First-principles data

sphalerite-type CdTe(110), slab thickness = 13.8 Å by HSE06@PBE -> calculated smallest direct gap 1.960 eV [experiment: bulk CdTe (sphalerite, F-43m): band gap = 1.5 eV (at Γ)]
GeSi2C3 (space group P3m1, no. 156), neutral vacancy on the C sublattice (V_C) (next to 3 Ge and 1 Si), pure-element reservoirs, 24-atom supercell by r2SCAN+D3(BJ) (remark: doubtful: it includes the strain energy of another functional's geometry) -> formation energy 3.07 eV